DFT results

GeSiAs2O in Cc was studied in AM05, where its hole mass (harmonic mean over directions) equals 0.520 m_e.
Mg3O3SZn in Amm2 was studied in BLYP+D3, where its hole mass (harmonic mean over directions) equals 0.547 m_e.
ordered Sc0.25In0.25Al0.5N in Pm was studied in RPBE (remark: doubtful), where its hole mass (harmonic mean over directions) equals 1.267 m_e.
Within DFT-PBEsol, Cd8Zn4Se3S5Te4 in P1 is found to have a hole mass (harmonic mean over directions) of 0.240 m_e and an energy of mixing from Cd2ZnSe2Te and Cd2ZnS2Te in the Cm structure of -0.430 meV/atom.
HfS8SnZr2 in Cm was studied in PBE+D3(BJ), where its hole mass (harmonic mean over directions) equals 0.638 m_e.
Within PW91, Pb3STe2 in I4/mmm (remark: doubtful: the gap is so narrow that the bands may be inverted) is found to have a hole mass (harmonic mean over directions) of 0.128 m_e.
Ge3O9Sb2 in P63/m was studied in DFT (LDA), where its hole mass (harmonic mean over directions) equals 1.415 m_e.
Cu2AlInW4O16 in C2 was studied in DFT-PBE, where its hole mass (harmonic mean over directions) equals 2.943 m_e and its energy of mixing from CuInW2O8 and CuAlW2O8 in the C2/c structure equals 14.30 meV/atom.
ordered PbS0.8Se0.2 in Immm was studied in DFT (LDA) (remark: doubtful: the gap is so narrow that the bands may be inverted), where its hole mass (harmonic mean over directions) equals 0.094 m_e.
Within LDA (VWN), AgNaO6TiW in R3 (remark: doubtful) is found to have a hole mass (harmonic mean over directions) of 1.741 m_e.
ZrSn2SiO8 in Cm was studied in DFT-PBE (remark: doubtful), where its hole mass (harmonic mean over directions) equals 7.001 m_e.
A 2D sheet of Cd2Cl6Mg in P-31m (layer number N = 1) was studied in revPBE+D3(BJ) (remark: doubtful), where its hole mass (harmonic mean over directions) equals 1.566 m_e.
AlCdGaSe4 in I-4 was studied in DFT-PBEsol, where its hole mass (harmonic mean over directions) equals 0.312 m_e, its shear modulus (Hill average) equals 20.40 GPa, its Young's modulus (Hill average) equals 51.67 GPa, its elastic constant C11 equals 54.67 GPa, its elastic constant C12 equals 24.02 GPa and its elastic constant C13 equals 30.74 GPa.
Within r²SCAN+D3(BJ), a 2D sheet of ordered SnS1.5Se0.5 in Cm (2L) is found to have a hole mass (harmonic mean over directions) of 0.472 m_e.
ordered In0.2Al0.8P0.6As0.4 in Imm2 was studied in DFT (LDA), where its hole mass (harmonic mean over directions) equals 0.278 m_e.
CGeO2Pt2 in Pc was studied in DFT-PBE (remark: doubtful), where its hole mass (harmonic mean over directions) equals 0.637 m_e.